Calculated properties

1. Al5P3Se3 (Pmm2): r²SCAN binding energy E_b of the Frohlich hole polaron 44 meV, Fröhlich binding energy for electrons 22 meV
2. AuIrSe2 (R-3m), electrons: HSE06+SOC Seebeck coefficient α for a doping density of 1e+18/cm³ at 600 K -610 uV/K, Seebeck coefficient α for a doping density of 1e+19/cm³ at 600 K -412 uV/K, Seebeck coefficient α for a doping density of 1e+20/cm³ at 600 K -222 uV/K, Seebeck coefficient α for a doping density of 1e+21/cm³ at 600 K -81 uV/K
3. O6SbScTi (P-31c, No. 163): r²SCAN specific heat at constant volume at 298 K 0.531 J/g·K
4. AgCd2AlSe4 (I-42m): r²SCAN+rVV10 and r²SCAN stiffness matrix element C11 72.4 GPa, stiffness matrix element C12 51.7 GPa, stiffness matrix element C13 51.5 GPa, stiffness matrix element C33 65.8 GPa, stiffness matrix element C44 22.2 GPa, stiffness matrix element C66 23.0 GPa
5. CClLa2N3 (Cmmm, No. 65), n-type carriers: HSE06+SOC Seebeck coefficient α for a doping density of 1e+18/cm³ at 300 K -475 uV/K, Seebeck coefficient α for a doping density of 1e+19/cm³ at 300 K -280 uV/K, Seebeck coefficient α for a doping density of 1e+20/cm³ at 300 K -115 uV/K, Seebeck coefficient α for a doping density of 1e+21/cm³ at 300 K -52 uV/K
6. SZn (P3m1, No. 156): r²SCAN electron–LO-phonon coupling constant α_e 0.526, electron polaron binding energy 22 meV, electron polaron effective mass 0.21 m₀, mean polar LO phonon energy 42 meV
7. Al2CaN4Si (Pmn21, No. 31): r²SCAN Kurtz–Perry effective second-harmonic generation coefficient d_KP 1.33 pm/V, maximum second-order NLO coefficient d for co-polarized fundamental and SH waves 2.22 pm/V, Miller coefficient 0.033 pm/V
8. BaAgSF (P4/nmm): r²SCAN energy above the convex hull 0.0 meV/atom, cohesive energy per atom 4.46 eV per atom, density 5.83 g cm⁻³
9. CaO5Ti2 (Pmmn, No. 59), free holes: HSE06+SOC Seebeck coefficient α for a doping density of 1e+18/cm³ at 300 K 706 uV/K, Seebeck coefficient α for a doping density of 1e+19/cm³ at 300 K 508 uV/K, Seebeck coefficient α for a doping density of 1e+20/cm³ at 300 K 315 uV/K, Seebeck coefficient α for a doping density of 1e+21/cm³ at 300 K 151 uV/K
10. FeGdO3 (Pnma, No. 62): r²SCAN+U rms atomic displacement of gadolinium per Cartesian direction at 0 K 0.032 Å, rms atomic displacement of iron per Cartesian direction at 0 K 0.037 Å, rms atomic displacement of oxygen per Cartesian direction at 0 K 0.055 Å
11. CoAsO4 (I41md), electrons: r²SCAN+U+SOC maximum power factor per unit relaxation time (PF/τ) at 300 K 19 ×10¹⁰ W/(m K² s), maximum power factor per unit relaxation time (PF/τ) at 600 K 46 ×10¹⁰ W/(m K² s), maximum power factor per unit relaxation time (PF/τ) at 900 K 58 ×10¹⁰ W/(m K² s)
12. AgAuF4 (I4/mcm, No. 140): r²SCAN+SOC (remark: The undoped crystal's own electrons and holes change the coefficient by 10 μV/K or more up to 10¹⁹ per cm³ at 900 K, and the second set's often at heavier doping and lower temperature too. Those values hang on the gap, and on giving electrons and holes the same relaxation time. r2SCAN usually makes a gap too narrow. HSE06 gives these bands a gap of 2.66 eV; The holes are so heavy that they may hop rather than move in bands, which the calculation assumes) intrinsic σ/τ along the a axis at 600 K 4.5e-05 ×10¹⁸ per Ω m s, intrinsic σ/τ along the a axis at 900 K 0.0042 ×10¹⁸ per Ω m s, undoped electrical conductivity over relaxation time along the c axis at 600 K 0.00011 ×10¹⁸ per Ω m s, undoped electrical conductivity over relaxation time along the c axis at 900 K 0.0099 ×10¹⁸ per Ω m s